Computed values

PBE0-D3(BJ)//ωB97X-D3(BJ) predicts that the gas-phase ion-pair formation e⁻ + TMDSO → (CH3)2SiHOSi(CH3)2⁺ + H⁻ + e⁻ (parent molecule: 1,1,3,3-tetramethyldisiloxane) (remark: not checked against measurements) has a thermochemical threshold energy at 0 K of 9.09 eV.

transition-state theory on CCSD(T)//PBE0-D3(BJ) predicts that the gas-phase reaction Ir(C5Me5)(CO)2 + H2 → IrH(CO)2 + C5Me5H (remark: not checked against measurements; the saddle lies below the separated products; oxidative addition wasn't searched) has a log10 of the rate per molecule in s⁻¹ under 100 Pa of the co-reactant (200 °C) of -13.9, a log10 of the rate per molecule in s⁻¹ under 100 Pa of the co-reactant (300 °C) of -10.8 and a log10 of the rate per molecule in s⁻¹ under 100 Pa of the co-reactant (400 °C) of -8.6.

B3LYP-D4/C-PCM predicts that the third transition state in the aqueous cleavage of the Si-O bond of Si(C2H5)(OH)2-OSiH3 (a cluster model of a low-k film or a silane's monolayer) by HF with H3O⁺ (3 further explicit waters, etchant at 1 mol/L, its parts already together, associative path; at this point: Si-O breaks and H transfer) has a Si-O distance (bond to the leaving group) of 2.266 Å and a magnitude of the imaginary frequency of 114 cm-1.

ωB97M-V//ωB97X-D3(BJ) gives the Br⁻ + NbO⁺ ion-pair channel of gas-phase NbOBr under electron impact (remark: not checked against measurements) a thermochemical threshold energy at 0 K of 7.62 eV.

transition-state theory on rev-vdW-DF2//r²SCAN+rVV10 predicts that acetylacetone (enol) adsorbed on bare Ru(0001) (1.01 nm² cell, gas at 10 Pa) (remark: this method missed its lab check on desorption) has a log10 of the equilibrium fractional coverage by the intact molecule, ignoring reactions (250 °C) of -0.1.

RPBE//rev-vdW-DF2 predicts that dissociation of adsorbed N2 into 2 adsorbed N atoms on Mo(110) at a F precoverage of 10.7 nm⁻² (1.12 nm² cell) (remark: the layer rearranges into a higher form than its reference, and a lower one may exist; the layer has a lower arrangement that the search missed) has an activation barrier from the adsorbed reactant of 0.82 eV and a reverse activation barrier from the separately adsorbed products of 2.85 eV.

HSE06 predicts that an unsaturated bond on a Si atom bonded to three other Si atoms, close to the interface of Si2N2O on Si(001) (1.0 Å into the Si from interface 2, total charge +1, reaction: Si-H + H on an anion → bare Si + H2) (remark: one path at one site in one model; the H2 is bound to the site; this method missed its lab check) has a forward barrier of 0.80 eV, a reverse barrier of 0.17 eV and a reaction energy (final less initial state) of 0.62 eV.

RPBE//rev-vdW-DF2 gives CCHCHCHC* → CCHCHCC* + H* on Al/Co-terminated CoAl(110) (remark: not checked against measurements) a reaction energy (each species adsorbed separately) of 0.56 eV.

HSE06 on r²SCAN geometries predicts that an O atom (bonded to 3 Ga; 2.69 Å from the defect) at an O vacancy (charge 0; the missing O was bonded to 3 Ga; nearest metals Ga at 1.6 Å, Ga at 1.6 Å, Ga at 1.9 Å, Ga at 3.4 Å and Ga at 3.5 Å) in amorphous Ga2O3 (remark: such values missed their lab check; a learned potential made the glass) has a quadrupole coupling C_Q of ¹⁷O of 6.86 MHz.

transition-state theory on HSE06-D3(BJ) on r²SCAN+rVV10 geometries predicts that one Ne atom on free-standing monolayer 1H-WSe2 with two Se vacancies, one in each face and as close as they can be (remark: not checked against measurements; bonds of the sheet break open; new bonds form within the sheet; rough, by a factor of ten or more; no tunnelling) has a log10 of the rate of crossing the barrier through the sheet in s⁻¹ (per opening, from the gas at 1 bar, 25 °C) of -73.1 and a log10 of the rate of crossing the barrier through the sheet in s⁻¹ (per opening, from the gas at 1 bar, 400 °C) of -28.7.

r²SCAN+rVV10 gives MoCl5 adsorbed on a full inhibitor layer of acetic acid (bound by AcOH + OH* → C2H3O2* + H2O; 6.7 per nm²), less one molecule per cell, on a-HfO2 (6.7 OH/nm²) (1.19 nm² cell) (remark: not checked against measurements; includes a rearrangement of the surface; one patch of a glass that a learned potential made) a molecular adsorption energy (negative if bound) of -1.48 eV.

harmonic transition-state theory on r²SCAN+rVV10//rev-vdW-DF2 predicts that the reaction (CH3)3CNH2* → CH3C(CH3)CH3* + NH2* on N/Ti-terminated TiN(100) (remark: the same calculation in rev-vdW-DF2 missed its lab check on barriers) has a log10 of the forward rate constant in s⁻¹ (200 °C) of -1.3, a log10 of the forward rate constant in s⁻¹ (300 °C) of 1.5, a log10 of the forward rate constant in s⁻¹ (400 °C) of 3.5, a log10 of the backward rate constant in s⁻¹ (300 °C, per site at unit coverages) of 1.2 and a log10 of the reaction probability per collision from the gas (300 °C) of -5.7.

HSE06 ΔSCF on r²SCAN geometries gives V_{O}-In_{Sn} in rutile tin dioxide (charge +1, atom: O with 2 Sn at 1.99 to 2.12 Å and 1 In at 2.09 Å, 2.1 Å from the defect) (remark: such values missed their lab check) a core-level O 1s binding-energy shift (relative to the perfect crystal) of 0.54 eV.

HSE06 on r²SCAN geometries predicts that a Zn atom (bonded to 4 O; 2.90 Å from the defect) at interstitial H (charge -1; as a hydroxyl; nearest metals Zn at 2.4 Å, In at 2.5 Å, Zn at 2.7 Å, Zn at 2.7 Å and In at 2.9 Å) in amorphous 2:1:2 indium-gallium-zinc oxide (remark: such values missed their lab check; a learned potential made the glass; metals trap two of the electrons, and in HSE06 such forms are almost never as stable as charge +1; includes a lasting rearrangement of the glass) has a quadrupole coupling C_Q of ⁶⁷Zn of -9.9 MHz.

r²SCAN on r²SCAN+rVV10 geometries gives one HF molecule in hydrogenated amorphous carbon (a-C:H) with 36% H (modelled as C96H54) (at one cell's lowest site, centred 2.1 Å from the nearest atom of the undisturbed glass, closest contact H to C 1.97 Å) (remark: not checked against measurements; the glass is a bond-switching model) a solution energy (from the free gas, negative if bound) of -0.31 eV.

ωB97X-D3(BJ) gives gaseous ReOCl⁺ (quartet, cation of: chlorooxorhenium) a harmonic wavenumber (mode 1 of 3 in ascending order) of 165 cm-1, a harmonic wavenumber (mode 2 of 3 in ascending order) of 486 cm-1 and a harmonic wavenumber (mode 3 of 3 in ascending order) of 1124 cm-1.

ωB97M-V//ωB97X-D3(BJ) gives gaseous AlH3 (name: aluminium trihydride) a vertical ionization energy of 11.34 eV and an adiabatic ionization energy of 10.37 eV.

LAK + Landauer transport gives Ru occupying Ti sites at the (011) twin plane in C54 TiSi2 (3.53 solute atoms per nm², with a the shortest axis and c the longest) (remark: the same calculation in r2SCAN missed its lab check on pure metals' clean boundaries; the solute hardly binds there; the solute's site lies off the boundary plane; may not be converged) a specific resistance added to the clean boundary's of 1.93 fΩ m², a specific resistance of 2.75 fΩ m², a mean electron reflection probability of 62.8 % and a Landauer conductance per area of 0.2287 ×10¹⁵ S/m².

transition-state theory on r²SCAN+rVV10 (no better than guessing on published processes) gives the initial uptake of Mo(CO)6 with no inhibitor on wurtzite CoO(0001) with 5.7 bridging OH per nm² (a model of cobalt's native oxide) versus amorphous SiO2 with 4.1 OH per nm² (precursor at 10 Pa) (remark: this method missed its lab check on sticking probabilities; first steps on ideal surfaces, not a film's selectivity; one patch of a glass that a learned potential made; the slab has a lower form; this approach missed its lab check on selectivity) a log10 of the uptake rate on oxidised Co over that on SiO2 (150 °C) of 1.4, a log10 of the uptake rate on oxidised Co over that on SiO2 (250 °C) of 1.0 and a log10 of the uptake rate on oxidised Co over that on SiO2 (350 °C) of 0.8.

r²SCAN predicts that S_{O} in HZO [Pc, monoclinic] (an ordered alloy, in its lowest form at each charge) (remark: not checked against measurements) has a lowest principal value of the elastic dipole (positive if it expands the crystal) (charge 0) of 1.8 eV, a middle principal value of the elastic dipole (positive if it expands the crystal) (charge 0) of 14.0 eV and a highest principal value of the elastic dipole (positive if it expands the crystal) (charge 0) of 22.0 eV.

r²SCAN on r²SCAN+rVV10 geometries gives a surface Al atom (bonded to 6 Ru and 3 Al, and to S of the adsorbate; 0.1 Å above the adsorbate-free surface's top heavy atom) beside intact adsorbed SOCl2 on bare RuAl(110) (coverage 1.00 per nm²) (remark: partly dissociated, with a bond stretched by over 18%; at best metastable, as a reacted form is lower) a Bader charge of Al (ground state) of 1.81 e and a Bader charge of Al (with the core hole, counting its charge) of 0.47 e.

r²SCAN with semicore states gives an O atom (bonded to 3 In at 2.03 to 2.19 Å) in amorphous InGaZnO4 with a low mass density of 5.53 g cm⁻³ (defect-free, quenched sample 4) (remark: such values missed their lab check; a learned potential made the glass) a quadrupole coupling C_Q of ¹⁷O of -2.82 MHz.

ωB97M-V/SMD//B3LYP-D4 with 12 explicit outer waters gives [AgI(H2O)] dissolved in water (linear, singlet) a total intrinsic atomic orbital charge on the outer waters of 0.10 e.

HSE06 gives interstitial F next to interstitial F in wurtzite GaN [P63mc] (charge -1, spin 1/2, about Cs symmetry, nucleus: N with 3 Ga at 1.90 to 1.96 Å, with the most spin) a net p spin on the atom (in its PAW sphere) of 0.552 electrons.

PBE0-D3(BJ)/SMD//B3LYP-D4 gives Si-O hydrolysis aided by H2NCH2CH2NH2 (aqueous, SiO2 modeled as the cluster Si(OSiH3)2(OH)-OSiH3) (3 further explicit waters, etchant at 1 mol/L, associative path) (remark: this method missed its lab check) a Gibbs energy of the reactant complex relative to the separated reactants (25 °C) of -4.4 kJ/mol, a Gibbs energy of the first transition state relative to the separated reactants (Si-O forms and H transfer, 25 °C) of 48.0 kJ/mol, a Gibbs energy of the first intermediate relative to the separated reactants (adduct, 25 °C) of 39.0 kJ/mol, a Gibbs energy of the second intermediate relative to the separated reactants (adduct, 25 °C) of 17.8 kJ/mol, a Gibbs energy of the third transition state relative to the separated reactants (Si-O breaks, 25 °C) of 47.8 kJ/mol and a Gibbs energy of the product complex relative to the separated reactants (25 °C) of -4.9 kJ/mol.

PBEsol predicts that one adsorbed Mo atom on an Ir(110) substrate has a distance to the nearest Ir atom (at the easiest hop's saddle) of 2.37 Å, a height above the clean surface's outermost atom (at the easiest hop's saddle) of 1.17 Å, a Bader charge (at the easiest hop's saddle) of 0.79 e and a magnitude of its Hirshfeld spin moment (at the easiest hop's saddle) of 0.00 μB.

transition-state theory on r²SCAN+rVV10 (no better than guessing on published processes) predicts that the initial uptake of MoOCl4 with no inhibitor on bare Mo(110) versus chlorinated monoclinic HfO2(-111), with 2.3 terminal Cl and 6.9 bridging Cl per nm² (precursor at 10 Pa) (remark: this method missed its lab check on sticking probabilities; first steps on ideal surfaces, not a film's selectivity; the limits are for a further step that takes 1 s or no time; this approach missed its lab check on selectivity; uptake on Mo(110) may be too high) has a lower limit of log10 of the uptake rate on Mo(110) over that on chlorinated HfO2 (250 °C) of 9.2, a lower limit of log10 of the uptake rate on Mo(110) over that on chlorinated HfO2 (400 °C) of 8.3, a lower limit of log10 of the uptake rate on Mo(110) over that on chlorinated HfO2 (550 °C) of 7.7, a upper limit of log10 of the uptake rate on Mo(110) over that on chlorinated HfO2 (250 °C) of 18.2, a upper limit of log10 of the uptake rate on Mo(110) over that on chlorinated HfO2 (400 °C) of 18.0 and a upper limit of log10 of the uptake rate on Mo(110) over that on chlorinated HfO2 (550 °C) of 17.9.

PBEsol predicts that the Ag solute atom at the (111) surface of platinum [Fm-3m, cubic] (unreconstructed, with the B step (close-packed, with a triangular microfacet), on the vicinal (332) surface with terraces 12.8 Å wide, one Ag per 8.3 Å of step) (remark: not checked against measurements) has a binding energy to the step (from its best terrace site to its best step site, positive if it gathers at steps) of 0.31 eV, a change in the step energy per length (on moving the Ag from the terrace to the step) of -37 meV/Å, a log10 of the ratio of its best step site's occupancy to its best terrace site's (dilute Boltzmann estimate at 25 °C) of 5.2, a log10 of the ratio of its best step site's occupancy to its best terrace site's (dilute Boltzmann estimate at 200 °C) of 3.3 and a log10 of the ratio of its best step site's occupancy to its best terrace site's (dilute Boltzmann estimate at 400 °C) of 2.3.

ωB97X-D3(BJ) gives gaseous MoCl3(OEt)⁻ (quartet, anion of: trichloro(ethoxo)molybdenum) a shortest Mo-Cl distance (center to ligand) of 2.328 Å, a longest Mo-Cl distance (center to ligand) of 2.406 Å, a Mo-O distance of 1.898 Å, a smallest Cl-Mo-Cl angle of 97 degrees, a largest Cl-Mo-Cl angle of 148 degrees and a smallest Cl-Mo-O angle of 96 degrees.

ωB97M-V//ωB97X-D3(BJ) gives the gas-phase dissociative electron attachment e⁻ + In(SiMe3)Cl2 → In(SiMe3)Cl⁻ + Cl (remark: not checked against measurements) a thermochemical threshold energy at 0 K of 2.07 eV.

r²SCAN (VASP) predicts that tin on an indium site at a coherent twin boundary (CTB) on (111) in indium phosphide [F-43m, cubic] (a rotation twin, charge +1) (remark: not checked against measurements; uncertain by about 0.005 eV from the potential step across the fault) has a segregation energy (on the site nearest the fault plane, negative if bound, from the side of the polar fault on which the guest's energy is lower) of 0.016 eV and a segregation energy (on the lowest site near the fault, negative if bound, from the side of the polar fault on which the guest's energy is lower) of -0.001 eV.

r²SCAN gives hydrogen interstitial close to the amorphous HfO2/amorphous Al2O3 interface (1.4 Å into the amorphous Al2O3 from interface 2, bonded to 1 O at charge +1, bonded to 2 Hf at charge -1) (remark: one site in one model; not converged with the cell's size; its depth differs with its charge; the same calculation in HSE06 missed its lab check) a transition level above valence band of amorphous HfO2 (+1/-1) of 2.46 eV.